DFT results

According to HSE06+SOC, ZnTe (space group P6422) has a ni at 600 K of 9e+13 per cm³. At the r2SCAN meta-GGA level, FeNiIr2 (space group I-4m2) shows a Vzz(Fe) of -0.26 ×10²¹ V/m².